Computed values

Ir(111), with a quarter layer of O in fcc hollows (2×2), Cl atom (bonded to Mo; Cl-Mo 2.26 Å; one of 2 alike) of intact adsorbed MoCl5, coverage 0.98 per nm² by RPBE ΔSCF on r2SCAN+rVV10 geometries (remark: not checked against measurements; may be in another magnetic state; at best metastable, as a reacted form is lower; a bond of the surface opens) -> core-level Cl 2p3/2 binding-energy shift (relative to Cl bonded to H in gaseous HCl, after adding the adsorbate-free surface's work function) -4.44 eV
hydroxylated w-ZnO(0001) with a bridging OH coverage of 5.6 nm⁻², Cl atom (bonded to Cl) of intact adsorbed Cl2, coverage 0.92 per nm² by HSE06 ΔSCF on r2SCAN+rVV10 geometries (remark: not checked against measurements; the slab has an unscreened polarization field; partly dissociated, with a bond stretched by over 18%; at best metastable, as a reacted form is lower; a bond of the surface opens; less sure, as electrons probably drifted into a level that the hole pulls down) -> core-level Cl 2p3/2 binding-energy shift (relative to Cl bonded to Cl in gaseous Cl2) -6.01 eV
hydrogen-passivated Si(111) surface with one H per outermost Si atom, Cl atom (in ClOS; bonded to S) of reacted SOCl2 (split into ClOS (on Si) and Cl (on Si)), coverage 0.87 per nm² by r2SCAN ΔSCF on r2SCAN+rVV10 geometries (remark: not checked against measurements; other products may be lower; less sure, as electrons probably drifted into a level that the hole pulls down) -> core-level Cl 2p3/2 binding-energy shift (relative to Cl bonded to S in gaseous SOCl2) -1.83 eV, final-state (screening) part of the Cl 2p3/2 shift (relative to Cl bonded to S in gaseous SOCl2) -1.45 eV